Compound & Space group & System & Method & Result \\
\hline
(010) ScAlO3 perovskite surface & - & - & r²SCAN & surface energy 1.82 J/m² \\
Fe5Pt4 & I4/mmm & - & r²SCAN & bulk modulus 208 GPa \\
strontium carbide (SrC2) & P3121 & - & r²SCAN & theoretical band gap 3.01 eV \\
manganese gallium nitride (Mn5Ga2N) & Cmmm & - & r²SCAN & volume 12.9 Å³ per atom \\
Y4Bi4AuRhSn6O28 & P1 & - & r2SCANh & theoretical band gap 1.63 eV \\
Li13Zn4N7 & R-3m & - & r²SCAN & energy of the cheapest swap of two unlike atoms 0.17 eV \\
SrCa2Cu2ZnSi3 & Cmcm & - & LDA & volume 20.1 Å³ per atom \\
Ta7V7MoPoO40 & Cm & compare: mixture & BEEF-vdW & formation energy in BEEF-vdW -2.481 eV per atom; spread of the formation energy over BEEF-vdW's ensemble 0.237 eV per atom; spread of the energy above the mixture of its competing phases 3 meV per atom; share of the ensemble in which it lies below the mixture of its competing phases 0.00 % \\
Hf3Ni4Si4 & Immm & - & r2SCAN, from the Fermi surface & mean plasma frequency 1.92 eV \\
RbNi15N3 & Cmmm & - & r²SCAN & volume 12.5 Å³ per atom \\
Li2SrAl2O2N2 & P42/m & - & r²SCAN & shear modulus 78 GPa; Young's modulus 190 GPa \\
AuSc23Se24S24 & P1 & - & r²SCAN & volume 21.7 Å³ per atom \\